Computed values

At the a fit to the RPA's screening (on r2SCAN's bands) level, Si2AsH4 (space group R-3, #148) shows an inverse screening length of 1.10 Å⁻¹.
According to a fit to the RPA's screening (on r2SCAN's bands), Rb(As4O6)(BF4) (space group F-43m, #216) has an inverse screening length of 1.29 Å⁻¹.
At the a fit to the RPA's screening (on r2SCAN's bands) level, ScGaO3 (space group C2/m) shows an inverse screening length of 1.44 Å⁻¹.
According to a fit to the RPA's screening (on r2SCAN's bands), Ga2S3 (space group C2/m, #12) has an inverse screening length of 1.28 Å⁻¹.
At the a fit to the RPA's screening (on r2SCAN's bands) level, ZnGa2GeAsP3 (space group Cm, #8) shows an inverse screening length of 1.23 Å⁻¹.
According to a fit to the RPA's screening (on r2SCAN's bands), BeZnGe2As4 (space group I-4) has an inverse screening length of 1.21 Å⁻¹.
At the a fit to the RPA's screening (on r2SCAN's bands) level, ordered Ba0.5Ca0.5H2 (space group P21/c, #14) shows an inverse screening length of 1.22 Å⁻¹.
According to a fit to the RPA's screening (on r2SCAN's bands), Cd4OTe3 (space group I-42m, #121) has an inverse screening length of 1.16 Å⁻¹.
At the a fit to the RPA's screening (on r2SCAN's bands) level, Y6O6(CN2)2Te (space group P-3m1, #164) shows an inverse screening length of 1.35 Å⁻¹.
At the a fit to the RPA's screening (on r2SCAN's bands) level, Al2Si2O7 (space group C2/m, #12) shows an inverse screening length of 1.48 Å⁻¹.
According to a fit to the RPA's screening (on r2SCAN's bands), Sc2SeSCl2 (space group P2/c, #13) has an inverse screening length of 1.25 Å⁻¹.
According to a fit to the RPA's screening (on r2SCAN's bands), Cd8Be3O11 (space group Cc, #9) has an inverse screening length of 1.34 Å⁻¹.
At the a fit to the RPA's screening (on r2SCAN's bands) level, spinel CdIn2Se4 (space group Fd-3m, #227) shows an inverse screening length of 1.21 Å⁻¹.
According to a fit to the RPA's screening (on r2SCAN's bands), RbBa2Sr2Ca2H5S4 (space group C2/m) has an inverse screening length of 1.21 Å⁻¹.
At the a fit to the RPA's screening (on r2SCAN's bands) level, CdGeN2 (space group I-42d) shows an inverse screening length of 1.40 Å⁻¹.
At the a fit to the RPA's screening (on r2SCAN's bands) level, Ca2WTeO8 (space group Pnc2, #30) shows an inverse screening length of 1.39 Å⁻¹.